Simulation summary

- adsorbate-free Cu(100), surface Cu atom (bonded to 8 Cu, and to O of the adsorbate; 0.1 Å above the adsorbate-free surface's top heavy atom) beside intact adsorbed acetic acid, surface coverage 0.99 nm⁻²: RPBE ΔSCF on r2SCAN+rVV10 geometries Cu 2p3/2 BE (vs. EF, one-point calibration to experiment) 932.38 eV, binding energy offset of the copper 2p3/2 photoemission peak from the substrate's own peak -0.43 eV
- bare Cu2O(111), surface Cu atom (bonded to O, and to C of the adsorbate; 0.7 Å below the adsorbate-free surface's top heavy atom) beside reacted SiMe3Cl (split into C3H9Si (on Cu and O) and Cl (on Cu)), coverage 0.81 per nm²: HSE06 ΔSCF on r2SCAN+rVV10 geometries (remark: its lab check passed, but had no case like this; another termination may be more stable; the surface is metastable, as it has a lower form; includes a rearrangement of the slab; its calibration, in a metal, may not carry over; other products may be lower; less sure for a transition metal in a compound) Cu 2p3/2 BE (vs. E_vac of the adsorbate-free surface, one-point calibration to experiment) 937.93 eV